{"formula": "Mn5Rh", "sg": "P4/mmm", "xc": "r2SCAN", "incompressibility [GPa]": 95}
{"formula": "ordered Mg0.4Hg0.6S0.2Se0.8", "sg": "R3m", "xc": "PET-OMat-S (machine-learned potential)", "incompressibility [GPa]": 43}
{"formula": "Ba4P2S", "sg": "Fd-3m", "xc": "r2SCAN", "incompressibility [GPa]": 30}
{"formula": "HfCo5", "sg": "F-43m", "xc": "r2SCAN", "incompressibility [GPa]": 183}
{"formula": "Cs2CuAuC4", "sg": "P4/mmm", "xc": "BEEF-vdW", "incompressibility [GPa]": 26}
{"formula": "Pt3AgIn2", "sg": "P4/mmm", "xc": "PET-MAD-S 1.6 (machine-learned potential)", "incompressibility [GPa]": 141}
{"formula": "C6H12AgN2O8", "sg": "P-1", "xc": "rVV10", "incompressibility [GPa]": 19}
{"formula": "CaLaMg", "sg": "I4mm", "xc": "SevenNet-l3i5 (machine-learned potential)", "incompressibility [GPa]": 27}
{"formula": "ordered YAs0.5Sb0.5", "sg": "P4/mmm", "xc": "SevenNet-0 (machine-learned potential)", "incompressibility [GPa]": 67}
{"formula": "ordered Hg0.25Cd0.75Se0.5Te0.5", "sg": "R3m", "xc": "MACE-MPA-0 (machine-learned potential)", "incompressibility [GPa]": 36}
{"formula": "PdTaF6", "sg": "Fm-3m", "xc": "SOGGA", "incompressibility [GPa]": 39}
{"formula": "MoB4", "sg": "Immm", "xc": "PBEsol", "incompressibility [GPa]": 292}
{"formula": "Cd2Sn3S3Se2", "sg": "R-3m", "xc": "MACE-MPA-0 (machine-learned potential)", "incompressibility [GPa]": 58}
{"formula": "Cs2USe4", "sg": "I4/mmm", "xc": "PBEsol", "incompressibility [GPa]": 26}
{"formula": "PtNi2CuRu4", "sg": "P4mm", "xc": "HSE06", "incompressibility [GPa]": 272}
{"formula": "Zn3N2", "sg": "R-3c", "xc": "PET-OMat-S (machine-learned potential)", "incompressibility [GPa]": 134}